Simulation summary

Crystal & Space group & System & Method & Result \\
\hline
tetragonal RhCo4Al5 & P4/mmm & Cu replacing Rh, 1 in 4 & r2SCAN & a-axis length 2.840 Å; lattice constant c 14.45 Å; mean distance between the dopant and its 14 nearest neighbours 2.697 Å; ΔV_atom/V_atom -0.180 % \\
orthorhombic MgScCrS4 & Imma & Hf replacing Sc, 1 in 4 & PET-OMat-S (machine-learned potential) & substitution energy 0.60 eV \\
YGe & Pnma & (100) surface, 3.9 Å film & r2SCAN & DOS within ~0.2 eV of EF 1.081 states/eV per atom \\
orthorhombic RhAsS & Pmn21 & - & MACE-MPA-0 (machine-learned potential) & enthalpy of formation -0.59 eV/atom \\